When the (11-20) surface of KTaO3 (R-3) (10.9 Å film) is calculated with PET-OMAD-S+D3(BJ) (machine-learned potential), the surface energy is 0.9 J/m².
When the MgCd₂Se₃ (010) surface (Imm2) (film thickness 6.4 Å) is calculated with PBEsol+D3(BJ) (remark: doubtful: it includes the strain energy of another functional's geometry), the surface energy is 0.6 J/m².
We ran DFT-PBEsol on the MnCr₂WO₈ (010) surface (Cmmm) (film thickness 9.6 Å) (remark: not the ground state) and found that its surface energy is 0.6 J/m².
When the (110) surface of Sc3Ru2Al (P4/mmm) (6.9 Å film) is calculated with DFT-PBEsol, the surface energy is 1.9 J/m².
We ran DFT-r2SCAN on the BaSr₂Fe₂O₆ (101) surface (I4/mmm) (film thickness 3.8 Å) (remark: not the ground state) and found that its surface energy is 0.8 J/m².
We ran DFT-HSE06 on the Rb₂Co₂NiS₄ (110) surface (Fmmm) (film thickness 9.8 Å) (remark: doubtful: it includes the strain energy of another functional's geometry) and found that its surface energy is 0.7 J/m².
We ran SevenNet-0 (machine-learned potential) on the Ga₂AlBAs₄ (112̄0) surface (R3m) (film thickness 5.8 Å) and found that its surface energy is 0.3 J/m².
We ran r2SCAN+rVV10 on the (11-20) surface of Pt2PdNi4 (R3m) (4.0 Å film) (remark: doubtful: it includes the strain energy of another functional's geometry) and found that its surface energy is 2.4 J/m².
We ran DFT-HSE06 on the Nb₄InB₂P (112̄0) surface (P6̄m2) (film thickness 8.2 Å) (remark: doubtful: it includes the strain energy of another functional's geometry) and found that its surface energy is 2.9 J/m².
When the WCo₃ (100) surface (I4/mmm) (film thickness 5.3 Å) is calculated with DFT-PBEsol, the surface energy is 3.6 J/m².
We ran DFT-r2SCAN on the Ba₂TaS₂Se₂ (100) surface (I4/mmm) (film thickness 7.2 Å) and found that its surface energy is 0.6 J/m².
We ran PET-MAD-S 1.6 (machine-learned potential) on the NbWMo (100) surface (I4mm) (film thickness 11.1 Å) and found that its surface energy is 3.4 J/m².
We ran DFT (LDA) on the Y₃PdZn₃Si₂ (101̄0) surface (P6̄2m) (film thickness 17.6 Å) (remark: doubtful: it includes the strain energy of another functional's geometry) and found that its surface energy is 1.6 J/m².
When the InTaO₄ (100) surface (Cmmm) (film thickness 13.5 Å) is calculated with MACE-MPA-0 (machine-learned potential), the surface energy is 1.7 J/m².
When the NiAs-type TiSe (112̄0) surface (P6₃/mmc) (film thickness 5.0 Å) is calculated with WC (remark: doubtful: it includes the strain energy of another functional's geometry), the surface energy is 1.1 J/m².
We ran PET-MAD-S 1.6 (machine-learned potential) on the HfTaSi (100) surface (P4/nmm) (film thickness 7.6 Å) and found that its surface energy is 2.5 J/m².
When the (110) surface of Mg4La2PtAg (Amm2) (5.8 Å film) is calculated with r2SCAN+D3(BJ), the surface energy is 1.3 J/m².
When the IrAl₃ (010) surface (Cmcm) (film thickness 9.5 Å) is calculated with HSE12s (remark: doubtful: it includes the strain energy of another functional's geometry), the surface energy is 1.6 J/m².
When the Ag₃In (100) surface (Pmmn) (film thickness 4.7 Å) is calculated with PET-OMat-S (machine-learned potential), the surface energy is 0.6 J/m².
We ran DFT-HSE06 on the (010) surface of W4Mo2C3 (Cm) (4.5 Å film) (remark: doubtful: it includes the strain energy of another functional's geometry) and found that its surface energy is 3.4 J/m².
We ran r2SCAN+D3(BJ) on the ordered HgSe₀.₂Te₀.₈ (100) surface (I4̄) (film thickness 20.3 Å) and found that its surface energy is 0.3 J/m².
When the (110) surface of Ti2Pd2AlSb (I-42d) (4.3 Å film) is calculated with DFT-r2SCAN, the surface energy is 1.7 J/m².
We ran DFT-PBEsol on the MnRu₅Al₄ (110) surface (P4/mmm) (film thickness 8.4 Å) and found that its surface energy is 2.6 J/m².
When the (11-20) surface of wurtzite MgS (P63mc) (14.1 Å film) is calculated with DFT-PBEsol, the surface energy is 0.6 J/m².
We ran MACE-MPA-0 (machine-learned potential) on the Mg₂Sc₆O (111) surface (Fm3̄m) (film thickness 20.8 Å) and found that its surface energy is 1.2 J/m².
We ran PBEsol+D3(BJ) on the ordered CdSe₀.₄Te₀.₆ (100) surface (Imm2) (film thickness 9.0 Å) (remark: doubtful: it includes the strain energy of another functional's geometry) and found that its surface energy is 0.5 J/m².
When the Ir₃Rh₂ (110) surface (I4/mmm) (film thickness 7.6 Å) is calculated with r2SCAN+SOC (remark: doubtful: it includes the strain energy of another functional's geometry), the surface energy is 3.0 J/m².
We ran DFT-HSE06 on the Co₂CuAl₃ (110) surface (P4/mmm) (film thickness 6.0 Å) (remark: doubtful: it includes the strain energy of another functional's geometry) and found that its surface energy is 1.4 J/m².
When the (001) surface of BaSnS3 (Pnma) (14.5 Å film) is calculated with DFT-HSE06, the surface energy is 0.5 J/m².
We ran MEAM (force field) on the Pt₄Cu (101) surface (I4/m) (film thickness 9.8 Å) and found that its surface energy is 2.3 J/m².
We ran DFT-HSE06 on the RuPtNi₂ (110) surface (P4/mmm) (film thickness 7.4 Å) (remark: doubtful: it includes the strain energy of another functional's geometry) and found that its surface energy is 2.6 J/m².
When the (11-20) surface of La4Te3S (R-3m) (4.4 Å film) is calculated with DFT-r2SCAN, the surface energy is 0.8 J/m².